Calculated properties

At the r2SCAN with independent particles and HSE06's gap, at long wavelengths level, CaHfPt2Sb2 (space group P-4m2, tetragonal) (gap: HSE06, wavelength: 589, thickness: 500) shows a static refractive index in the independent-particle approximation of 3.93 and a Δn(ω→0) in the IPA of 0.053.
At the DFT (r2SCAN) level, Co2Ni7H (space group P-31m) shows a density of 9.06 g cm⁻³, an atomization energy per atom of 4.42 eV atom⁻¹ and a density of states at the Fermi level of 0.992 per eV per atom.